hydroxylated α-cristobalite SiO$_2$(101) (single silanols, 4.9 OH/nm²), gain peak (mostly the O-H stretch of OH bonded to Ru) in the infrared difference spectrum (after less before, reacting groups only, field normal to the surface, 20 cm-1 line width) of the step O-Ru(C5H5)* + H2O + H2O → O-Ru(OH)* + CpH + H2O (earlier: RuCp2 binds at O-H and loses Cp as CpH), simulation cell of 1.6 nm² by r2SCAN+rVV10 (remark: such values missed their lab check in r2SCAN+rVV10; the product may have lower forms) -> harmonic vibrational wavenumber ν̃ 3818 cm⁻¹